Compound, System, Functional, Remark, Length of the shortest gallium–oxygen bond [Å], Length of the longest gallium–oxygen bond [Å], Ga–O(ads) bond length [Å]
amorphous InGaZnO4 with 6.9 OH per nm², "surface Ga atom (bonded to 4 O, and to O of the adsorbate; 1.1 Å below the adsorbate-free surface's top heavy atom) beside the adsorbed product of the step O-TiCl3* + H2O → O-TiCl2(OH)* + HCl (earlier: TiCl4 binds at O-H and loses Cl as HCl), coverage 0.86 per nm²", r2SCAN+rVV10, "one small patch, and a learned potential made the glass; the surface is metastable, as it has a lower form; the product may have lower forms", 1.84, 1.99, 1.92